Simulation summary

Sr₂Rh₅Cu₁₂ in R3̄m, #166 by r2SCAN => electronic density of states at the Fermi level N(EF) 0.48 per eV per atom